Calculated properties

At the r²SCAN level, Sm4Ag3Zn (space group P4/mmm, no. 123) (remark: 4f moments left out) shows a total magnetic moment per atom of 0.00 μ_B/atom.
According to HSE06+D3, orthorhombic germanium selenide has a total magnetic moment per atom of 0.00 μ_B/atom.
According to r²SCAN, Sr2GaSbO6 (space group R-3, no. 148) has a total magnetic moment per atom of 0.00 μ_B/atom.
At the r²SCAN+U level, Ni2Ge3O8 (space group R-3m, no. 166) shows a total magnetic moment per atom of 0.00 μ_B/atom.
At the r²SCAN level, Er2O2Te (space group C2/c, no. 15) (remark: 4f moments left out) shows a total magnetic moment per atom of 0.00 μ_B/atom.
At the HSE06 level, FeSb2O6 (space group P42/mnm) shows a total magnetic moment per atom of 0.00 μ_B/atom.
According to r²SCAN, La5Pb3C (space group P6_3/mcm, no. 193) (remark: the magnetic order is undecided) has a total magnetic moment per atom of 0.12 μ_B/atom.
At the r²SCAN+U level, Sr4MnTiO8 (space group Cmmm) shows a total magnetic moment per atom of 0.00 μ_B/atom.
At the r²SCANh level, NaCaTiTaO6 (space group Pc) shows a total magnetic moment per atom of 0.00 μ_B/atom.
At the r²SCAN level, CaSc4O6 (space group C2/m, no. 12) shows a total magnetic moment per atom of 0.00 μ_B/atom.
According to r²SCAN+rVV10, tin disulfide (space group P2_1/c, no. 14) has a total magnetic moment per atom of 0.00 μ_B/atom.
According to r²SCAN, HfVB4 (space group P6/mmm, no. 191) has a total magnetic moment per atom of 0.00 μ_B/atom.
At the r²SCAN level, Ag3PbF6 (space group Cmmm) (remark: the magnetic order is undecided) shows a total magnetic moment per atom of 0.10 μ_B/atom.
According to HSE06, Ba3ZnO4 (space group Pnma, no. 62) has a total magnetic moment per atom of 0.00 μ_B/atom.
According to r²SCAN, Fe8Al3 (space group R-3m, no. 166) has a total magnetic moment per atom of 1.77 μ_B/atom.
According to r²SCAN, Ag2MgSiSe3S (space group Pc, no. 7) has a total magnetic moment per atom of 0.00 μ_B/atom.